Simulation summary

Within GGA-PBEsol, ordered Hf$_{0.5}$Zr$_{0.5}$O$_{2}$ in P2$_{1}$ is found to have an E$_{form}$ of -3.54 eV atom⁻¹.
Within PET-OMat-S (machine-learned potential), Pb$_{6}$S$_{5}$Se in C2/m is found to have an E$_{form}$ of -0.55 eV atom⁻¹.
Within GGA-PBEsol, ordered Sr$_{0.5}$Ca$_{0.5}$CO$_{3}$ in Pmc2$_{1}$ (remark: doubtful: it includes the strain energy of another functional's geometry) is found to have an E$_{form}$ of -2.37 eV atom⁻¹.
Within GGA-PBE, ordered WSi$_{0.5}$Ge$_{1.5}$ in Amm2 is found to have an E$_{form}$ of -0.02 eV atom⁻¹.
A sheet of gamma-InSe in R3m (1 layer) was studied in PET-OMat-S (machine-learned potential) (remark: doubtful: it includes the strain energy of another functional's geometry), where its E$_{form}$ equals -0.52 eV atom⁻¹.
ordered Sn$_{0.75}$Si$_{0.25}$ in P1 was studied in GGA-PBEsol, where its E$_{form}$ equals 0.14 eV atom⁻¹.
Within GGA-PBE, NaHTeO4 in P21/c is found to have an E$_{form}$ of -1.10 eV atom⁻¹.
ordered Cs$_{1.5}$Rb$_{2.5}$PbCl$_{6}$ in R32 was studied in PW91 (remark: doubtful: it includes the strain energy of another functional's geometry), where its E$_{form}$ equals -1.84 eV atom⁻¹.